DFT results

| compound | space group | case | theory | remark | result |
|---|---|---|---|---|---|
| InAl<sub>2</sub>N<sub>3</sub> | Imm2, #44 | -0.5% (010) biaxial strain | vdW-DF-cx | - | energy difference ΔE with respect to the unstrained lattice 0.729 meV per atom; average in-plane stress (tensile positive) -1.820 GPa |
| Pt<sub>2</sub>B | P6<sub>3</sub>/mmc, #194 | +2.25% (0001) biaxial strain | GGA-PBEsol | doubtful | energy difference ΔE with respect to the unstrained lattice 13.48 meV per atom |
| AgCuGa<sub>2</sub>Te<sub>3</sub>S | Cm, #8 | +3% (001) biaxial strain | LDA | - | energy difference ΔE with respect to the unstrained lattice 8.541 meV per atom; average in-plane stress (tensile positive) 1.783 GPa |
| AlN | Fm-3m, #225 | biaxially strained by -1.5% in the (111) plane, cell otherwise fixed | N12 | - | energy difference ΔE with respect to the unstrained lattice 9.030 meV per atom; average in-plane stress (tensile positive) -12.14 GPa |
| Zr<sub>2</sub>Se | P6<sub>3</sub>/mmc, #194 | +0.5% (11-20) biaxial strain | PET-MAD-S 1.6 (machine-learned potential) | - | energy difference ΔE with respect to the unstrained lattice 0.545 meV per atom; average in-plane stress (tensile positive) 0.781 GPa |
| PbCdBr<sub>2</sub>I<sub>2</sub> | C2/m, #12 | [010], [001] shear strain component = +1.12% | rVV10 | - | energy difference ΔE with respect to the unstrained lattice 0.153 meV per atom; shearing stress (τ) 0.121 GPa |
| Dy<sub>2</sub>CuAu | Fm-3m, #225 | [110], [001] shear strain component = +4.5% | SevenNet-l3i5 (machine-learned potential) | - | energy difference ΔE with respect to the unstrained lattice 3.482 meV per atom; shearing stress (τ) 1.119 GPa |
| bromellite (BeO) | - | +2% (10-10) biaxial strain | PET-OMAD-S+D3(BJ) (machine-learned potential) | - | energy difference ΔE with respect to the unstrained lattice 8.052 meV per atom; average in-plane stress (tensile positive) 9.176 GPa |
| orthorhombic Bi<sub>2</sub>SiO<sub>5</sub> | Cmc2<sub>1</sub>, #36 | -3% [100] uniaxial strain | GGA-PBEsol | - | energy difference ΔE with respect to the unstrained lattice 3.736 meV per atom; uniaxial normal stress (compression negative) -2.814 GPa |
| ordered Hg<sub>0.2</sub>Zn<sub>0.8</sub>Te | R3m, #160 | uniaxial ε_[1-100] = +3%, ε<sub>⊥</sub> = 0 | Stillinger-Weber (force field) | - | energy difference ΔE with respect to the unstrained lattice 6.785 meV per atom; uniaxial normal stress (compression negative) 2.488 GPa |
| CuAlSe2 | P42/m | +2.25% biaxial strain in the (001) plane, other dimensions held | r²SCAN+rVV10 | - | energy difference ΔE with respect to the unstrained lattice 2.847 meV per atom; average in-plane stress (tensile positive) 0.734 GPa |
| C | Fd-3m | -1.2% uniaxial strain along [111] | GGA-PBEsol | - | energy difference ΔE with respect to the unstrained lattice 3.370 meV per atom; uniaxial normal stress (compression negative) -15.06 GPa |
| Heusler-type Mn<sub>3</sub>Si | - | -1.2% [001] uniaxial strain | r²SCAN | doubtful | energy difference ΔE with respect to the unstrained lattice 1.187 meV per atom; uniaxial normal stress (compression negative) -2.995 GPa |
| ordered Mg<sub>0.5</sub>Zn<sub>0.5</sub>S | P3m1, #156 | +3% [1-100] uniaxial strain | r²SCAN | - | energy difference ΔE with respect to the unstrained lattice 4.336 meV per atom; uniaxial normal stress (compression negative) 2.222 GPa |
| rock-salt CaSe | Fm-3m | +1.5% uniaxial strain along [111] | PET-OMat-S (machine-learned potential) | - | energy difference ΔE with respect to the unstrained lattice 1.268 meV per atom; uniaxial normal stress (compression negative) 1.030 GPa |
| Sr<sub>2</sub>SnO<sub>4</sub> | Cmce, #64 | -1% (100) biaxial strain | GGA-PBEsol | - | energy difference ΔE with respect to the unstrained lattice 2.248 meV per atom; average in-plane stress (tensile positive) -2.476 GPa |
| Sc<sub>2</sub>S<sub>3</sub> | C2/m, #12 | -0.75% [010] uniaxial strain | WC | - | energy difference ΔE with respect to the unstrained lattice 0.487 meV per atom; uniaxial normal stress (compression negative) -0.860 GPa |
| α-Bi2SeO5 | Aem2 | -1.6% biaxial strain in the (100) plane | rVV10 | - | energy difference ΔE with respect to the unstrained lattice 2.944 meV per atom; average in-plane stress (tensile positive) -1.830 GPa |
| MgSe | P42/mnm | +1.6% biaxial strain in the (100) plane, other dimensions held | rev-vdW-DF2 | - | energy difference ΔE with respect to the unstrained lattice 3.031 meV per atom; average in-plane stress (tensile positive) 1.423 GPa |
| ordered Cd<sub>0.5</sub>Zn<sub>0.5</sub>Te | Pmc2<sub>1</sub>, #26 | [100], [001] shear strain component = +1.5% | r²SCAN | - | energy difference ΔE with respect to the unstrained lattice 0.337 meV per atom; shearing stress (τ) 0.227 GPa |
| high-temperature tetragonal NbPO<sub>5</sub> | - | +1.6% (100) biaxial strain | SevenNet-0+D3(BJ) (machine-learned potential) | - | energy difference ΔE with respect to the unstrained lattice 4.247 meV per atom; average in-plane stress (tensile positive) 3.281 GPa |
| ordered In<sub>0.75</sub>Ga<sub>0.25</sub>As<sub>0.25</sub>P<sub>0.25</sub>Sb<sub>0.5</sub> | Cm, #8 | -1.5% (001) biaxial strain | PET-OMAD-S (machine-learned potential) | - | energy difference ΔE with respect to the unstrained lattice 3.281 meV per atom; average in-plane stress (tensile positive) -1.226 GPa |
| Au3NbTe4 | P-43m | -3% biaxial strain in the (110) plane | PET-MAD-S 1.6+D3(BJ) (machine-learned potential) | - | energy difference ΔE with respect to the unstrained lattice 11.88 meV per atom; average in-plane stress (tensile positive) -2.328 GPa |
| B2 TiCo | Pm-3m, #221 | [001], [110] shear strain component = +4.5% | LDA | doubtful | energy difference ΔE with respect to the unstrained lattice 4.665 meV per atom; shearing stress (τ) 2.760 GPa |
| Cu<sub>2</sub>CdSnSe<sub>3</sub>Te | Cm, #8 | biaxially strained by -1.5% in the (010) plane, cell otherwise fixed | BEEF-vdW | - | energy difference ΔE with respect to the unstrained lattice 4.378 meV per atom; average in-plane stress (tensile positive) -1.689 GPa |
| SiSSe | Ima2, #46 | +2% (010) biaxial strain | PET-OMAD-S+D3(BJ) (machine-learned potential) | doubtful: it relaxed to a cell whose proportions differ from the given one's by over 8% | energy difference ΔE with respect to the unstrained lattice 2.997 meV per atom; average in-plane stress (tensile positive) 0.883 GPa |
| Ag2ZnSiS4 | Pc | -1.5% biaxial strain in the (010) plane | r²SCAN+D3(BJ)-ATM | - | energy difference ΔE with respect to the unstrained lattice 2.728 meV per atom; average in-plane stress (tensile positive) -1.402 GPa |
| ZnAlPS | R3m, #160 | -1% (10-10) biaxial strain | GGA-PBEsol | - | energy difference ΔE with respect to the unstrained lattice 2.173 meV per atom; average in-plane stress (tensile positive) -1.568 GPa |
| MoSi2-type Ti<sub>2</sub>Pd | - | +0.75% (110) biaxial strain | PET-MAD-S 1.6 (machine-learned potential) | - | energy difference ΔE with respect to the unstrained lattice 1.184 meV per atom; average in-plane stress (tensile positive) 1.551 GPa |
| InMoO<sub>4</sub>F | C2/m, #12 | uniaxial ε_[001] = +3%, ε<sub>⊥</sub> = 0 | GGA-PBEsol | - | energy difference ΔE with respect to the unstrained lattice 1.103 meV per atom; uniaxial normal stress (compression negative) 0.684 GPa |
| GeSb<sub>4</sub>Se<sub>7</sub> | P-3m1, #164 | [1-100], [0001] shear strain component = +4.5% | LDA | - | energy difference ΔE with respect to the unstrained lattice 6.812 meV per atom; shearing stress (τ) 2.008 GPa |
| ordered Mg<sub>0.4</sub>Hg<sub>0.6</sub>Se<sub>0.6</sub>Te<sub>0.4</sub> | R3m, #160 | -1.5% (0001) biaxial strain | PBEsol+D3(BJ) | - | energy difference ΔE with respect to the unstrained lattice 2.928 meV per atom; average in-plane stress (tensile positive) -1.160 GPa |